S-substituted Si3Ge (P-4m2, 6.25% of Ge atoms replaced, dopant density 7.5×10²⁰ cm⁻³), ordered-alloy model without spin-orbit coupling, periodic arrangement of neutral dopant atoms, undoped bulk r2SCAN cell dimensions by HSE06 on r2SCAN geometries (remark: not checked against measurements; a negative gap means that bands overlap; its carriers are neither clearly free nor bound) → computed HOMO–LUMO gap of the doped supercell over the sampled k-points -0.055 eV
indium-doped cubic ZnS (space group F-43m), 1.56% Zn-site substitution, 4.0×10²⁰ cm⁻³, neutral dopants in a periodic supercell, undoped r2SCAN lattice parameters, without SOC by TASK on r2SCAN geometries (remark: not checked against measurements; other states lie between the host-like edges) → computed HOMO–LUMO gap of the doped supercell over the sampled k-points 0.710 eV
AlSb (F-43m) with Ge on 3.12% of the Al sites (5.4×10²⁰ cm⁻³), periodic array of neutral dopants, at the undoped r2SCAN+rVV10 lattice, no spin-orbit coupling by TASK on r2SCAN geometries (remark: not checked against measurements; a negative gap means that bands overlap) → computed HOMO–LUMO gap of the doped supercell over the sampled k-points -0.118 eV
F-doped GaN (P63mc, 1.39% of N sites substituted, 6.1×10²⁰ cm⁻³), periodic array of neutral dopants, undoped r2SCAN lattice, site symmetry m, no SOC by r2SCAN (remark: not checked against measurements; another form is close in energy, and other methods may prefer it) → computed HOMO–LUMO gap of the doped supercell over the sampled k-points 1.209 eV
2H-MoTe2 (P63/mmc) with Re on 2% of the Mo sites (2.6×10²⁰ cm⁻³), bulk layered crystal, periodic array of neutral dopants, at the undoped r2SCAN+rVV10 lattice, site symmetry mm2, no spin-orbit coupling by r2SCAN on r2SCAN+rVV10 geometries (remark: not checked against measurements; another form is close in energy, and other methods may prefer it; other states lie between the host-like edges) → computed HOMO–LUMO gap of the doped supercell over the sampled k-points 0.314 eV
Zn2SnO4 (P4122) with 25% of the Sn sites occupied by W (3.1×10²¹ cm⁻³), neutral dopants in a periodic supercell, undoped r2SCAN lattice parameters, without SOC by HSE06 on r2SCAN geometries (remark: not checked against measurements; other states lie between the host-like edges) → computed HOMO–LUMO gap of the doped supercell over the sampled k-points 0.532 eV
2H-MoTe2 (space group P63/mmc) doped with 1.6×10²¹ cm⁻³ bromine occupying 6.25% of the tellurium sites, bulk layered material, dopants in the neutral charge state, periodically repeated, pristine-host r2SCAN+rVV10 cell, Cs (m) point symmetry at the dopant site, without SOC by LAK on r2SCAN+rVV10 geometries (remark: not checked against measurements; another form is close in energy, and other methods may prefer it) → computed HOMO–LUMO gap of the doped supercell over the sampled k-points 0.256 eV